Task: estimate the r2SCAN meta-GGA result for BaAl2O4 (space group P6322) (remark: without LO-TO splitting).
Answer: top zone-centre optical mode 970 cm^-1

Task: estimate the DFT (PBEsol) result for In$_{2}$GaPSb$_{2}$ (space group No. 115) (with the lattice vectors of In$_{2}$GaAsSb$_{2}$) (remark: without LO-TO splitting).
Answer: top zone-centre optical mode 282 cm^-1

Q: What does DFT (PBEsol) give for Sc2BiAsO6 (space group R3m) (remark: without LO-TO splitting)?
A: The top zone-centre optical mode is 738 cm^-1.

Q: What does DFT (PBEsol) give for SbNbO$_{4}$ (space group No. 36) (biaxial ε$_{∥}$ = -1.6%, (001) plane) (remark: without LO-TO splitting)?
A: The top zone-centre optical mode is 886 cm^-1.

Task: estimate the PET-OMat-S (machine-learned potential) result for SnGe2Si5 (space group Pmm2) (remark: without LO-TO splitting).
Answer: top zone-centre optical mode 453 cm^-1

Q: What does PET-OMat-S (machine-learned potential) give for cubic Laves phase TiCr$_{2}$ (-0.5% strain applied along the [111] axis) (remark: without LO-TO splitting)?
A: The top zone-centre optical mode is 415 cm^-1.

Task: estimate the DFT (PBEsol) result for Cs$_{2}$Al$_{2}$As$_{2}$S (space group No. 12) (under 2 GPa) (remark: without LO-TO splitting).
Answer: top zone-centre optical mode 433 cm^-1

Task: estimate the HSE06 hybrid DFT result for CoCuAl$_{2}$ (space group No. 225) (remark: without LO-TO splitting).
Answer: top zone-centre optical mode 329 cm^-1

Q: What does DFT-LDA give for ZnIn$_{2}$Se$_{4}$ (space group No. 111) (remark: without LO-TO splitting)?
A: The top zone-centre optical mode is 229 cm^-1.

Task: estimate the r2SCAN+D3(BJ) result for HfZrS$_{2}$Se$_{2}$ (space group No. 8) (+2% strain applied along the [010] axis) (remark: without LO-TO splitting).
Answer: top zone-centre optical mode 305 cm^-1

Q: What does DFT (PBEsol) give for LaInSb$_{2}$Te$_{6}$ (space group No. 44) (remark: without LO-TO splitting)?
A: The top zone-centre optical mode is 151 cm^-1.

Q: What does DFT (PBEsol) give for Zr$_{5}$Mo (space group No. 12) (+2.4% biaxial strain parallel to (001), zero out-of-plane strain) (remark: without LO-TO splitting)?
A: The top zone-centre optical mode is 185 cm^-1.